crystal & space group & functional & film's extinction coefficient k at 633 nm & film's refractive index n at 633 nm \\
\hline
TiMo(PO4)3 & R-3 & r²SCAN with the gap of HSE06, with independent particles & 0.12 & 1.82 \\